Simulation summary

methylated amorphous SiO₂ with 2.8 Si-CH₃/nm² and 1.4 OH/nm² (model of SiOCH), butylphosphonic acid adsorbed, in-plane cell area 1.45 nm²; rev-vdW-DF2//r2SCAN+rVV10 (remark: not checked against measurements; one patch of a glass that a learned potential made; the slab may have a lower form); ΔE_ads for the molecularly adsorbed state (negative = stable): -1.19 eV
amorphous Si₃N₄ surface with 4.3 NH₂ nm⁻² and 4.3 NH nm⁻², dichlorobis(cyclopentadienyl)hafnium adsorbed on a full inhibitor layer of acetic acid (bound by AcOH + NH2* → C2H3O2* + NH3; 4.3 per nm²), in-plane cell area 1.16 nm²; optB88-vdW//r2SCAN+rVV10 (remark: not checked against measurements; one patch of a glass that a learned potential made; the slab has a lower form); ΔE_ads for the molecularly adsorbed state (negative = stable): -1.12 eV
a-Al₂O₃ (7.2 OH/nm²), H2 adsorbed on a full inhibitor layer of CF3COOH (bound by CF3COOH + OH* → C2O2F3* + H2O; 3.6 per nm²), in-plane cell area 1.11 nm²; HSE06-D3(BJ)//r2SCAN+rVV10 (remark: r2SCAN+rVV10 missed its lab check on layers' densities and losses; one patch of a glass that a learned potential made; the slab has a lower form); ΔE_ads for the molecularly adsorbed state (negative = stable): -0.14 eV
bare TiN(100), Mo(C6H6)2 adsorbed on a full inhibitor layer of butanethiol (bound by BuSH → C4H9S* + ½ H2; 5.6 per nm²), less one molecule per cell,, 1.78 nm² cell; r2SCAN+rVV10 (remark: not checked against measurements; a structure isn't fully relaxed; the reference layer relaxed to a lower form); ΔE_ads for the molecularly adsorbed state (negative = stable): -0.60 eV
a-HfO₂ (6.7 OH/nm²), acetylacetone (enol) adsorbed, in-plane cell area 1.19 nm²; HSE06-D3(BJ)//r2SCAN+rVV10 (remark: not checked against measurements; one patch of a glass that a learned potential made); ΔE_ads for the molecularly adsorbed state (negative = stable): -1.46 eV
clean W(110) surface, tricarbonyl(cycloheptatriene)molybdenum adsorbed on a full inhibitor layer of bis(dimethylamino)dimethylsilane (bound by SiMe2(NMe2)2 → SiC4H12N* + C2H6N*; 1.3 per nm²), less one molecule per cell,, in-plane cell area 1.48 nm²; r2SCAN+rVV10 (remark: not checked against measurements; the adsorbed molecule has taken so much charge that it has all but reacted); ΔE_ads for the molecularly adsorbed state (negative = stable): -5.35 eV
bare Cu(111), H2O adsorbed on a full inhibitor layer of aniline (bound by aniline → C6H6N* + ½ H2; 5.4 per nm²), 1.48 nm² cell; r2SCAN+rVV10 (remark: this method missed its lab check on layers' densities and losses; the reference surface relaxed to a lower form); ΔE_ads for the molecularly adsorbed state (negative = stable): -0.21 eV
clean Ru(0001) surface, tetrakis(dimethylamido)titanium adsorbed on a full inhibitor layer of bis(dimethylamino)dimethylsilane (bound by SiMe2(NMe2)2 → SiC6H17N2* + ½ H2; 1.9 per nm²), in-plane cell area 1.57 nm²; optB88-vdW//r2SCAN+rVV10 (remark: not checked against measurements); ΔE_ads for the molecularly adsorbed state (negative = stable): -0.84 eV